First-principles data

With DFT (r2SCAN), we obtain for an O atom (bonded to 2 Ga and 1 Zn; to 1 In and 2 Ga without the defect; 3.99 Å from the defect) at an O vacancy (charge 0; the missing O was bonded to 1 In and 2 Ga; nearest metals In at 1.2 Å, Ga at 1.6 Å, Ga at 3.2 Å, Ga at 3.3 Å and Ga at 3.4 Å) in amorphous 1:4:1 indium-gallium-zinc oxide (remark: such values missed their lab check; a learned potential made the glass; includes a lasting rearrangement of the glass) a ¹⁷O quadrupolar coupling constant C_Q of -3.68 MHz and a η_Q of 0.70.
Calculations on an O atom (bonded to 3 Ga; 1.86 Å from the defect) at interstitial H (charge +1; as a hydroxyl; nearest metals Ga at 2.5 Å, Ga at 2.5 Å, Ga at 2.7 Å, Ga at 2.9 Å and Ga at 3.1 Å) in amorphous Ga2O3 (a-Ga2O3) with DFT (r2SCAN) (remark: such values missed their lab check; a learned potential made the glass; the sign means little, as η is near 1) yield a ¹⁷O quadrupolar coupling constant C_Q of -2.58 MHz and a η_Q of 0.95.
Calculations on an O atom (neighbours Ga at 1.88 Å (which has 4 O), Zn at 1.99 Å (4 O), Zn at 2.01 Å (4 O), Zn at 2.02 Å (4 O); 2.99 Å from the defect) at an O vacancy holding one H (charge +1; as H on metal; the missing O was bonded to 2 Ga and 1 Zn; nearest metals Ga at 1.8 Å, Zn at 2.2 Å, Ga at 2.9 Å, Zn at 3.1 Å and Zn at 3.2 Å) in amorphous 1:1:2 indium-gallium-zinc oxide with LAK on r²SCAN geometries (remark: such values missed their lab check; a learned potential made the glass; includes a lasting rearrangement of the glass) yield a ¹⁷O quadrupolar coupling constant C_Q of -2.89 MHz and a η_Q of 0.45.
With HSE06 on r²SCAN geometries, we obtain for an O atom (bonded to 3 In and 1 Zn; 3.27 Å from the defect) at interstitial H (charge +1; as a hydroxyl; nearest metals In at 2.5 Å, In at 2.6 Å, In at 2.7 Å, In at 2.8 Å and In at 3.2 Å) in a-In-Zn-O (cation ratio In:Zn = 5:1) (remark: such values missed their lab check; a learned potential made the glass) a ¹⁷O quadrupolar coupling constant C_Q of 1.41 MHz.
With HSE06 on r²SCAN geometries, we obtain for an O atom (bonded to 2 In and 2 Zn; 2.84 Å from the defect) at an O vacancy holding one H (charge +1; as H on metal; the missing O was bonded to 2 In and 2 Zn; nearest metals Zn at 1.7 Å, Zn at 1.8 Å, In at 2.5 Å, In at 2.7 Å and Zn at 3.6 Å) in amorphous 3:1:1 indium-gallium-zinc oxide (remark: such values missed their lab check; a learned potential made the glass) a ¹⁷O quadrupolar coupling constant C_Q of 3.22 MHz.
With DFT (r2SCAN), we obtain for an O atom (bonded to 4 In; 3.45 Å from the defect) at an O vacancy holding one H (charge +1; as H on metal; the missing O was bonded to 2 In and 1 Ga; nearest metals Ga at 1.7 Å, In at 2.1 Å, In at 2.3 Å, Ga at 3.4 Å and Ga at 3.5 Å) in a-In-Ga-O (cation ratio In:Ga = 1:2) (remark: such values missed their lab check; a learned potential made the glass) a ¹⁷O quadrupolar coupling constant C_Q of 4.86 MHz and a η_Q of 0.13.
With HSE06 on r²SCAN geometries, we obtain for an O atom (bonded to 1 In and 3 Zn; 2.59 Å from the defect) at an O vacancy with one H 4.2 Å away (charge -1; as H on metal; the missing O was bonded to 2 In and 2 Zn; the metals nearest to the vacant site are In at 1.6 Å, Zn at 2.0 Å, Zn at 2.5 Å, In at 3.1 Å and Zn at 3.3 Å) in a-In-Zn-O (cation ratio In:Zn = 1:2) (remark: such values missed their lab check; a learned potential made the glass; it may ionize in a larger cell; metals trap two of the electrons, and in HSE06 such forms are almost never as stable as charge +1; the sign means little, as η is near 1) a ¹⁷O quadrupolar coupling constant C_Q of -2.60 MHz.
Calculations on an O atom (bonded to 2 Ga and 1 Zn; 3.92 Å from the defect) at interstitial H (charge +1; as a hydroxyl; nearest metals Ga at 2.5 Å, Zn at 2.6 Å, Zn at 2.7 Å, Ga at 2.8 Å and Zn at 3.0 Å) in a-Ga-Zn-O (cation ratio Ga:Zn = 1:2) with LAK on r²SCAN geometries (remark: such values missed their lab check; a learned potential made the glass; includes a lasting rearrangement of the glass; the sign means little, as η is near 1) yield a ¹⁷O quadrupolar coupling constant C_Q of 4.34 MHz.